Calculated properties

- TaAlGe (space group F222, No. 22): r²SCAN plasma frequency 4.55 eV, rms Fermi velocity 6.45 ×10⁵ m/s, resistivity times mean free path 16.3 ×10⁻¹⁶ Ω m², lowest plasma frequency 4.45 eV, highest plasma frequency 4.71 eV, resistivity times mean free path along best axis 15.8 ×10⁻¹⁶ Ω m²
- TaPd2Cu (space group I4/mmm, No. 139): r²SCAN plasma frequency 2.89 eV, rms Fermi velocity 3.25 ×10⁵ m/s, resistivity times mean free path 23.1 ×10⁻¹⁶ Ω m², lowest plasma frequency 2.32 eV, highest plasma frequency 3.13 eV, resistivity times mean free path along best axis 21.8 ×10⁻¹⁶ Ω m²
- Y2Ag3Au2 (space group Cmmm, No. 65): r²SCAN plasma frequency 4.44 eV, rms Fermi velocity 6.27 ×10⁵ m/s, resistivity times mean free path 16.6 ×10⁻¹⁶ Ω m², lowest plasma frequency 4.22 eV, highest plasma frequency 4.63 eV, resistivity times mean free path along best axis 15.5 ×10⁻¹⁶ Ω m²
- ScMg4Ag (space group P4/mmm, No. 123): r²SCAN plasma frequency 4.86 eV, rms Fermi velocity 5.98 ×10⁵ m/s, resistivity times mean free path 13.4 ×10⁻¹⁶ Ω m², lowest plasma frequency 3.60 eV, highest plasma frequency 5.38 eV, resistivity times mean free path along best axis 11.2 ×10⁻¹⁶ Ω m²
- Ti4IrN2 (space group Cmcm): r²SCAN plasma frequency 3.27 eV, rms Fermi velocity 3.65 ×10⁵ m/s, resistivity times mean free path 17.4 ×10⁻¹⁶ Ω m², lowest plasma frequency 2.35 eV, highest plasma frequency 3.83 eV, resistivity times mean free path along best axis 13.2 ×10⁻¹⁶ Ω m²
- Fe21Al2B6 (space group Fm-3m, No. 225): r²SCAN plasma frequency 2.96 eV, rms Fermi velocity 2.27 ×10⁵ m/s, resistivity times mean free path 17.0 ×10⁻¹⁶ Ω m², spin polarisation of current 72 %
- Ni14ZnSn (space group P4/mmm, No. 123): r²SCAN plasma frequency 4.40 eV, rms Fermi velocity 2.82 ×10⁵ m/s, resistivity times mean free path 10.3 ×10⁻¹⁶ Ω m², lowest plasma frequency 3.95 eV, highest plasma frequency 4.61 eV, resistivity times mean free path along best axis 9.60 ×10⁻¹⁶ Ω m²
- Heusler ScPd2Sn (space group Fm-3m, No. 225): r²SCAN plasma frequency 4.54 eV, rms Fermi velocity 5.67 ×10⁵ m/s, resistivity times mean free path 13.9 ×10⁻¹⁶ Ω m²
- Mg5Rh4Ir (space group P4/mmm): r²SCAN plasma frequency 7.03 eV, rms Fermi velocity 7.59 ×10⁵ m/s, resistivity times mean free path 7.91 ×10⁻¹⁶ Ω m², lowest plasma frequency 6.52 eV, highest plasma frequency 7.27 eV, resistivity times mean free path along best axis 7.27 ×10⁻¹⁶ Ω m²
- ScCo4In (space group P63mc, No. 186): r²SCAN plasma frequency 3.12 eV, rms Fermi velocity 2.28 ×10⁵ m/s, resistivity times mean free path 13.6 ×10⁻¹⁶ Ω m², lowest plasma frequency 2.76 eV, highest plasma frequency 3.29 eV, resistivity times mean free path along best axis 12.0 ×10⁻¹⁶ Ω m²
- Mg3Al (space group Pm-3m): r²SCAN plasma frequency 7.70 eV, rms Fermi velocity 11.1 ×10⁵ m/s, resistivity times mean free path 9.52 ×10⁻¹⁶ Ω m²
- Ba4SnBi4 (space group P42/nmc): r²SCAN+rVV10 plasma frequency 0.42 eV, rms Fermi velocity 1.94 ×10⁵ m/s, resistivity times mean free path 588 ×10⁻¹⁶ Ω m², lowest plasma frequency 0.26 eV, highest plasma frequency 0.48 eV, resistivity times mean free path along best axis 464 ×10⁻¹⁶ Ω m²